DFT results

crystal  system  method  remark  result
gaseous [MgF2]2  name: magnesium difluoride dimer  binary-encounter-Bethe (BEB) theory on Hartree-Fock orbitals with an ωB97M-V threshold  not checked against measurements; its ionization threshold is unsure  total electron impact ionisation cross-section at 200 eV 7.15 Å²; total electron impact ionisation cross-section at 500 eV 4.68 Å²; total electron impact ionisation cross-section at 1000 eV 2.97 Å²
shorted ZrO$_2$ FeCAP (Pca21 phase, (001) orientation) with RhAl(110) on both sides  8 cation planes thick, CsCl-type RhAl strained to fit the film, abrupt single-domain model, polarization counted from cubic fluorite, planes counted from the interface that the polarization points away from  r2SCAN+rVV10  not checked against measurements  out-of-plane polar offset Δz(cation–anion) at cation plane 2 0.31 Å; out-of-plane polar offset Δz(cation–anion) at cation plane 3 0.32 Å; out-of-plane polar offset Δz(cation–anion) at cation plane 4 0.32 Å; out-of-plane polar offset Δz(cation–anion) at cation plane 5 0.32 Å; out-of-plane polar offset Δz(cation–anion) at cation plane 6 0.33 Å; out-of-plane polar offset Δz(cation–anion) at cation plane 7 0.34 Å
AlN(10$\bar{1}$0) with each surface Al terminated by one F and each surface N by one H  etch step *AlF + *NH + HF(g) + HF(g) → *AlF-F + *NH-H + HF(g) (HF splitting its H-F bond over AlF and NH, with a second HF as the proton's relay), 0.93 nm² cell  r2SCAN+rVV10  not checked against measurements  total binding energy of the two coadsorbed reactants relative to the free molecules and surface (negative if bound) -1.11 eV; ΔE$_{rxn}$ with reactants and products at infinite separation 1.19 eV; energy of the separated products relative to the separated reactants for the best site found 0.85 eV; energy of reaction from infinitely separated reactants to surface-bound products prior to desorption 0.54 eV
an isolated pair of neutral Cl and Ti atoms  lowest electronic state found, relative to the separate atoms  scalar-relativistic CCSD(T)  not checked against measurements  interatomic potential energy U(r) at r = 0.2 Å 7290.1 eV; interatomic potential energy U(r) at r = 0.25 Å 4692.8 eV; interatomic potential energy U(r) at r = 0.3 Å 3111.8 eV; interatomic potential energy U(r) at r = 0.35 Å 2122.5 eV; interatomic potential energy U(r) at r = 0.4 Å 1503.3 eV; interatomic potential energy U(r) at r = 0.45 Å 1100.1 eV
vitreous Y$_2$Si$_2$O$_7$  reaction Si-O + H2O → Si-OH + H-O of one molecule with one Si-O bond, at one 1.62 Å bond picked for a low transition state, with the attacked Si bonded to 4 O, and the leaving O to 1 Si and 2 Y at angles of 94° and 126° to the bond  PBE0-D3(BJ) on r2SCAN+rVV10 geometries  not checked against measurements; a learned potential made the glass; other bonds change too; the search is unsure in glasses with a metal  energy of the molecular precursor state relative to the gas-phase molecule plus the empty glass -1.04 eV
SbH$_2$(NH$_2$) → SbH$_2$ + NH$_2$ (gas phase)  -  ωB97M-V//ωB97X-D3(BJ)  not checked against measurements  bond dissociation energy D_0 2.53 eV
β-Si$_3$N$_4$(0001) slab capped with 6.0 OH/nm² and 6.0 NH/nm²  etch step (*N)2(*NH)SiF + HF(g) → (*N)2SiF2···*NH2 (HF adding across the Si-N back bond (to *NH), with a neighbouring group of the surface as the proton's relay), 1.50 nm² cell  HSE06-D3(BJ)//r2SCAN+rVV10 with a CCSD(T) cluster correction  not checked against measurements; the surface is metastable, as it has a lower form  reactant adsorption energy (negative if bound) -0.50 eV; energy of reaction (infinitely separated reactants to product) 0.39 eV
Si vacancy with added 3 H near the interface of SiO2 on the polar faces of 4H-SiC  3.2 Å into the 4H-SiC from interface 1, the Si face, (0001), of 4H-SiC against SiO2  HSE06  one site in one model; the defect moves or rebonds away from this site; not checked against measurements  binding energy against dissociation into 3 free H atoms (positive = bound), with charge +1 conserved 9.73 eV; binding energy against dissociation into 3 free H atoms (positive = bound), with charge 0 conserved 12.37 eV; binding energy (positive if bound) relative to 3 free H atoms (Fermi level at the VBM of 4H-SiC) 8.92 eV; binding energy (positive if bound) relative to 3 free H atoms (Fermi level at mid-gap of 4H-SiC) 11.82 eV
Hf(OMe)4 adsorbed on TiN(111), with a full layer of O in the places of the next N  coverage 1.08 per nm², reacted: split into HfC3H9O3 (on O) and CH3O (on Ti), 1 Hf-O bond opened  rev-vdW-DF2  not checked against measurements; an idealized termination; counts from the monomer, though the vapour can be largely dimers; other products may be lower  ΔE$_{ads}$, reactive, from the gas phase (exothermic < 0) -2.18 eV
dication [Ce(HSO$_4$)(H$_2$O)$_7$]²⁺ in water  square antiprismatic, doublet, ligand bound by 1 sulfuryl O, protonated at sulfuryl O; ligand, in any protonation state: sulfate  ωB97M-V/SMD//B3LYP-D4 with no outer waters  -  Wiberg bond order from Ce to the ligand's sulfuryl O 0.36; smallest WBI between Ce and a coordinated water molecule 0.25; largest Ce–water Wiberg bond order 0.35
gas-phase dissociative ionization e⁻ + AlCl3(py) → AlCl3⁺ + pyridine + 2 e⁻  py: pyridine  PBE0-D3(BJ)//ωB97X-D3(BJ)  not checked against measurements  thermochemical threshold E$_{th}$(0 K) 12.97 eV
vacant O site at the 180° domain wall lying in the (100) plane of the polar o-phase (Pca2₁) of ZrO$_2$  with the tetragonal pattern kept and the polar layers in register, charge 0, defect at (0.25, 0.75, 0.25) of the non-polar parent's cell, 3-fold O site, one defect per 51 Å² of wall  r2SCAN+rVV10  not checked against measurements  magnitude of the defect energy difference between the two domains 0.002 eV